Calculated properties

[DFT (r2SCAN)] trigonal V2W7 (P-3m1), (10-10) slab, slab thickness = 3.8 Å: average nearest-neighbor distance = 2.420 angstrom, slab thickness between the outermost nuclei = 2.257 angstrom, minimum interatomic distance = 2.271 angstrom
[DFT (PBEsol)] tetragonal RbCo2Se2 (I4/mmm), (101) slab, slab thickness = 3.7 Å: average nearest-neighbor distance = 2.502 angstrom, slab thickness between the outermost nuclei = 2.814 angstrom, minimum interatomic distance = 2.254 angstrom
[DFT (PBEsol)] MnPt5Ni6 (Cmmm), (010) surface, 16.8 Å film: average nearest-neighbor distance = 2.545 angstrom, slab thickness between the outermost nuclei = 15.00 angstrom, minimum interatomic distance = 2.474 angstrom
[DFT (PBEsol)] rhombohedral Ti2PdCu2Zn2 (R-3m), (10-11) slab, slab thickness = 10.8 Å: average nearest-neighbor distance = 2.474 angstrom, slab thickness between the outermost nuclei = 9.794 angstrom, minimum interatomic distance = 2.421 angstrom
[DFT (r2SCAN)] trigonal ScAu2AgGa2 (P-3m1), (11-20) slab, slab thickness = 6.7 Å: average nearest-neighbor distance = 2.695 angstrom, slab thickness between the outermost nuclei = 4.838 angstrom, minimum interatomic distance = 2.582 angstrom
[DFT (r2SCAN)] tetragonal V5GaAl2 (I4/mmm), (100) slab, slab thickness = 5.5 Å: average nearest-neighbor distance = 2.554 angstrom, slab thickness between the outermost nuclei = 3.909 angstrom, minimum interatomic distance = 2.468 angstrom
[DFT (r2SCAN)] tetragonal Ta6WMo (I4/mmm), (100) slab, slab thickness = 4.6 Å: average nearest-neighbor distance = 2.642 angstrom, slab thickness between the outermost nuclei = 2.167 angstrom, minimum interatomic distance = 2.623 angstrom
[DFT (r2SCAN)] tetragonal Nb5Al3 (I4/mcm), (101) slab, slab thickness = 9.1 Å: average nearest-neighbor distance = 2.675 angstrom, slab thickness between the outermost nuclei = 7.411 angstrom, minimum interatomic distance = 2.511 angstrom
[DFT (r2SCAN)] MnNi5 (P-62m), (10-10) surface, 14.8 Å film: average nearest-neighbor distance = 2.445 angstrom, slab thickness between the outermost nuclei = 13.68 angstrom, minimum interatomic distance = 2.402 angstrom
[DFT (PBEsol)] rhombohedral Bi2SbTe (R-3m), (10-10) slab, slab thickness = 5.3 Å: average nearest-neighbor distance = 2.908 angstrom, slab thickness between the outermost nuclei = 3.260 angstrom, minimum interatomic distance = 2.850 angstrom
[DFT (r2SCAN)] orthorhombic Sc3Se (Cmcm), (001) slab, slab thickness = 8.5 Å: average nearest-neighbor distance = 2.763 angstrom, slab thickness between the outermost nuclei = 7.508 angstrom, minimum interatomic distance = 2.729 angstrom
[r²SCAN+D3(BJ)] triclinic AgC2S2O6F6 (P-1), 2D slab, layer count 2: average nearest-neighbor distance = 1.437 angstrom, distance between the outermost atomic planes = 18.96 angstrom, average interlayer distance d = 10.69 angstrom
[hybrid DFT (HSE06)] ZnPo (F-43m), (110) surface, 20.0 Å film: average nearest-neighbor distance = 2.726 angstrom, slab thickness between the outermost nuclei = 18.39 angstrom, minimum interatomic distance = 2.690 angstrom
[DFT (r2SCAN)] rhombohedral Ca4Ga2Al (R-3m), (10-11) slab, slab thickness = 4.4 Å: average nearest-neighbor distance = 2.954 angstrom, slab thickness between the outermost nuclei = 3.836 angstrom, minimum interatomic distance = 2.897 angstrom
[r²SCAN+D3(BJ)] monoclinic PbCdBr2I2 (C2/m), 2D slab, layer count 4: average nearest-neighbor distance = 2.922 angstrom, distance between the outermost atomic planes = 23.38 angstrom, average interlayer distance d = 6.592 angstrom
[DFT (PBEsol)] SrIrIn2, (001) film, about 8 Å thick, with Cd for the outermost In: average nearest-neighbor distance = 2.803 angstrom, distance between the outermost atomic planes = 7.034 angstrom, shortest interatomic distance between a substituted site and the remainder of the film = 2.717 angstrom